Ba2AlSbTe5 (Cmc21) was studied in r2SCAN+rVV10, where its calculated energy gap equals 1.22 eV.

Within r2SCAN, AuHfN (R$\bar{3}$m, no. 166) is found to have a calculated energy gap of 0.00 eV.

F$_4$KMnRb (I4mm, no. 107) was studied in HSE06, where its calculated energy gap equals 4.89 eV.

Fe$_3$Pd$_2$Rh$_3$ (Immm, no. 71) was studied in r2SCAN, where its calculated energy gap equals 0.00 eV.

Within HSE06, MnSe$_4$Sn (P2/m, no. 10) is found to have a calculated energy gap of 0.00 eV.

F$_4$HgRb (C2/c, no. 15) was studied in HSE06, where its calculated energy gap equals 2.24 eV.

C$_{22}$H$_{30}$N$_4$O$_2$ (P$\bar{1}$, no. 2) was studied in HSE06, where its calculated energy gap equals 2.44 eV.

Br$_6$CaCl$_2$Sr$_3$ (C2/m, no. 12) was studied in HSE06, where its calculated energy gap equals 5.79 eV.

Within HSE06, samarium iodate (P2$_1$/c, no. 14) (remark: 4f levels left out) is found to have a calculated energy gap of 4.99 eV.

Within r2SCAN+rVV10, Rb4La3UTe8 (R-3m) is found to have a calculated energy gap of 0.52 eV.

copper(I) nitrate (R$\bar{3}$c, no. 167) was studied in r2SCAN, where its calculated energy gap equals 0.49 eV.

Within r2SCAN+rVV10, Cl$_6$CuRb$_2$Sc (Fm$\bar{3}$m, no. 225) is found to have a calculated energy gap of 2.07 eV.